[r²SCAN+U] (0001)-oriented GaSc2Fe3O9 surface (P-3c1) (remark: may be polar): γ_surf = 1.43 J m-2
[r2SCAN] Cr2ScLiSi2 (P4mm): maximum on-site magnetic moment = 2.84 μ_B, magnetization = 0.00 T, magnitude of the spin polarisation P at the Fermi energy = 0.00 %, E(lowest non-FM order) − E(FM) = -239 meV per magnetic atom
[r2SCAN] Fe2YGeC (Cmcm), nonmagnetic calculation: volume per atom = 13.5 A^3/atom
[r2SCAN] Fe2NbMgP2 (P4/nmm): modulus of rigidity (G) = 63 GPa, Young's modulus E = 163 GPa
[r²SCAN+rVV10] MoAgAsS (P63mc): modulus of rigidity (G) = 36 GPa, Young's modulus E = 97 GPa
[r²SCAN+rVV10] ZnRuSc2 (P4/mmm): bulk modulus = 110 GPa
[r²SCAN+rVV10] SbF3 (Ama2): mass density = 4.78 g/cm³, cohesive energy = 3.87 eV/atom [experimental value: density 4.379 g/cm³ (orthorhombic, 294 K), cohesive energy 352 kcal/mol (298 K)]
[r²SCAN+rVV10] Ca5P3 (Pnma): formation enthalpy = -1.27 eV/atom
[r2SCAN] Zr7C2 (P63/mmc): volume per atom = 19.5 A^3/atom
[r2SCAN] (10-10)-oriented RhRu3 surface (P63/mmc): WF = 4.92 eV
[HSE06] Cu2FeAlS4 (I-42m): calculated Eg^dir = 1.41 eV
[HSE06] Ta4CoK3Si2O17 (C2/m): calculated Eg^dir = 3.72 eV
[r2SCAN] (10-11)-oriented TaCu3Se3S surface (R3m) (remark: may be polar): γ_surf = 0.65 J m-2
[r²SCAN+rVV10] SnPdFeGeS4 (P1): volume per atom = 23.1 A^3/atom
[r2SCAN] Fe5MnB3 (Cmcm): volume per atom = 9.4 A^3/atom
[r²SCAN+rVV10] MgCoSb6 (C2/m): formation enthalpy = -0.06 eV/atom